Calculated properties

According to r2SCAN+SOC, Ta4PdIr11 (space group P4/mmm) (middle pair) has a N(E) within ~0.4 eV of E_F of 0.376 states/eV per atom. At the optB88-vdW level, vanadium substituting for Hf (10-fold site) in tetragonal Hf3Te2 (space group I4/mmm, No. 139) (1/15 substitution) shows a N(E) within ~0.4 eV of E_F of 0.591 states/eV per atom. According to PBEsol, Cd substituting for Cr in cubic CrRh3 (space group Pm-3m, No. 221) (1/8 substitution) has a N(E) within ~0.4 eV of E_F of 0.996 states/eV per atom, a spin polarization near the Fermi level of 24.41 %, a net spin magnetisation per cell of 6.089 μ_B and a largest atomic spin magnetic moment of 1.762 μ_B. According to HSE06, VSnS4 (space group P21/c) has a N(E) within ~0.4 eV of E_F of 0.223 states/eV per atom, a spin polarization near the Fermi level of 21.03 % and a largest atomic spin magnetic moment of 1.752 μ_B. At the HSE06 level, Mo substituting for Ta (next to 4 Nb and 4 Ta) in Ta3Nb2 (space group I4/mmm) (1 in 15) shows a N(E) within ~0.4 eV of E_F of 1.081 states/eV per atom. According to r2SCAN+D3(BJ)-ATM, a neutral Si vacancy defect in orthorhombic TaIrSi (space group Pnma, No. 62) (24-atom supercell) has a N(E) within ~0.4 eV of E_F of 0.462 states/eV per atom. According to LDA, Cd substituting for Al (site 1 of 3) in orthorhombic LaScAl4 (space group Pmma, No. 51) (1/16 substitution) has a N(E) within ~0.4 eV of E_F of 0.617 states/eV per atom. At the vdW-DF-cx level, Ir substituting for Ni in beta-nickel monoaluminide (1/16 substitution) shows a N(E) within ~0.4 eV of E_F of 0.434 states/eV per atom.